First-principles data

Crystal  Symmetry  Functional  ΔE_g (G₀W₀ − HSE06) [eV]
LaZrTa3O11  C2  derived from G0W0 from HSE06  0.78
ordered ZnSe0.5S0.5  R3m  derived from G0W0 from HSE06  0.67